First-principles data

Q: What does DFT-r2SCAN give for the neutral V_Ni defect in Fe5PtPdNi (space group Pmm2, No. 25) (supercell size: 32 atoms)?
A: The mean outward shift of the defect site's first shell of neighbours is -0.009 Å and the largest shift of a host atom is 0.080 Å.

Q: What does DFT-r2SCAN give for the neutral V_Cu defect in Pd6AuCu2Sn3 (space group Pmmm, No. 47) (supercell size: 24 atoms)?
A: The mean outward shift of the defect site's first shell of neighbours is -0.014 Å and the largest shift of a host atom is 0.100 Å.

Task: estimate the DFT-r2SCAN result for the neutral V_Sr defect (next to 4 Au and 8 P) in SrAuP (space group Pmmm, No. 47) (supercell size: 24 atoms).
Answer: mean outward shift of the defect site's first shell of neighbours -0.004 Å and largest shift of a host atom 0.072 Å

Task: estimate the DFT-r2SCAN result for the neutral V_Co defect (7-fold site) in Ta4Co5Sb5 (space group I-4, No. 82) (supercell size: 28 atoms).
Answer: mean outward shift of the defect site's first shell of neighbours -0.056 Å and largest shift of a host atom 0.100 Å

Task: estimate the rVV10 result for the neutral V_In defect (site 4 of 6) in In6Ga2Te3Se5 (space group P3m1, No. 156) (supercell size: 48 atoms).
Answer: mean outward shift of the defect site's first shell of neighbours -0.771 Å and largest shift of a host atom 1.824 Å

Q: What does DFT-r2SCAN give for the neutral Al_As defect in InAlPAs (space group P-4m2, No. 115) (supercell size: 32 atoms)?
A: The mean outward shift of the defect site's first shell of neighbours is 0.077 Å and the largest shift of a host atom is 0.131 Å.

Q: What does DFT-r2SCAN give for the neutral V_Cu defect (site 4 of 4) in Pt3Cu7 (space group P-1, No. 2) (supercell size: 30 atoms)?
A: The mean outward shift of the defect site's first shell of neighbours is -0.021 Å and the largest shift of a host atom is 0.065 Å.

Task: estimate the DFT-PBEsol result for the neutral V_Ga defect in BaAuGa (space group P213, No. 198) (supercell size: 24 atoms).
Answer: mean outward shift of the defect site's first shell of neighbours -0.719 Å and largest shift of a host atom 0.721 Å

Task: estimate the DFT-r2SCAN result for the neutral V_O defect in Ti3ZnO (space group Cmcm, No. 63) (supercell size: 30 atoms).
Answer: mean outward shift of the defect site's first shell of neighbours 0.010 Å and largest shift of a host atom 0.089 Å

Task: estimate the DFT-r2SCAN result for the neutral S_Al defect in CaCu2AlS4 (space group I-42m, No. 121) (supercell size: 32 atoms).
Answer: mean outward shift of the defect site's first shell of neighbours 0.110 Å and largest shift of a host atom 0.825 Å

Q: What does DFT-r2SCAN give for a neutral N vacancy in CaTaNO2 (space group I4/mcm) (40-atom cell)?
A: The mean outward shift of the defect site's first shell of neighbours is 0.113 Å and the largest shift of a host atom is 0.113 Å.

Q: What does DFT-r2SCAN give for the neutral V_Ag defect (next to 7 Ag and 3 Se) in CsAg3Se2 (space group C2/m, No. 12) (supercell size: 36 atoms)?
A: The mean outward shift of the defect site's first shell of neighbours is -0.101 Å and the largest shift of a host atom is 0.509 Å.

Q: What does DFT-r2SCAN give for the neutral Mo_Pd defect in MoPd12 (space group Im-3, No. 204) (supercell size: 26 atoms)?
A: The mean outward shift of the defect site's first shell of neighbours is -0.032 Å and the largest shift of a host atom is 0.064 Å.

Task: estimate the DFT-r2SCAN result for a neutral B-on-Ni antisite in Mg2Ni3B (space group R-3m) (24-atom cell).
Answer: mean outward shift of the defect site's first shell of neighbours -0.026 Å and largest shift of a host atom 0.242 Å

Task: estimate the DFT-r2SCAN result for the neutral V_K defect in KNa2AsI6 (space group R3, No. 146) (supercell size: 40 atoms).
Answer: mean outward shift of the defect site's first shell of neighbours -0.144 Å and largest shift of a host atom 0.255 Å

Q: What does DFT-r2SCAN give for the neutral Ni_Al defect in PdNi3Ga3Al (space group R3, No. 146) (supercell size: 32 atoms)?
A: The mean outward shift of the defect site's first shell of neighbours is -0.016 Å and the largest shift of a host atom is 0.111 Å.

Task: estimate the DFT-r2SCAN result for the neutral Ru_Hf defect (14-fold site) in Hf6RuIn2 (space group P-62m, No. 189) (supercell size: 27 atoms).
Answer: mean outward shift of the defect site's first shell of neighbours -0.114 Å and largest shift of a host atom 0.382 Å

Q: What does DFT-r2SCAN give for a neutral Au vacancy (site 2 of 2) in YPtAu2 (space group I-4m2) (36-atom cell)?
A: The mean outward shift of the defect site's first shell of neighbours is -0.036 Å and the largest shift of a host atom is 0.142 Å.

Q: What does DFT-r2SCAN give for the neutral V_Si defect (next to 2 Si and 2 Sn) in ordered Sn0.25Si0.75 (space group P-4m2, No. 115) (supercell size: 32 atoms)?
A: The mean outward shift of the defect site's first shell of neighbours is -0.466 Å and the largest shift of a host atom is 1.983 Å.

Q: What does DFT-r2SCAN give for the neutral V_Ag defect (site 1 of 2) in Y4Ag3Ga (space group R-3m, No. 166) (supercell size: 32 atoms)?
A: The mean outward shift of the defect site's first shell of neighbours is -0.022 Å and the largest shift of a host atom is 0.040 Å.

Task: estimate the r²SCAN+D3(BJ) result for the neutral V_Ru defect in RuCl2Br (space group Cc, No. 9) (supercell size: 32 atoms).
Answer: mean outward shift of the defect site's first shell of neighbours -0.031 Å and largest shift of a host atom 0.225 Å

Task: estimate the DFT-r2SCAN result for the neutral V_S defect (site 2 of 2) in TiS2 (space group I4/m, No. 87) (supercell size: 36 atoms).
Answer: mean outward shift of the defect site's first shell of neighbours 0.329 Å and largest shift of a host atom 0.432 Å

Q: What does DFT-r2SCAN give for the neutral V_P defect (site 1 of 4) in InAl2P3 (space group R3, No. 146) (supercell size: 48 atoms)?
A: The mean outward shift of the defect site's first shell of neighbours is -0.078 Å and the largest shift of a host atom is 0.290 Å.

Q: What does DFT-r2SCAN give for a neutral V vacancy in RbVBr3 (space group P63/mmc) (30-atom cell)?
A: The mean outward shift of the defect site's first shell of neighbours is 0.284 Å and the largest shift of a host atom is 0.401 Å.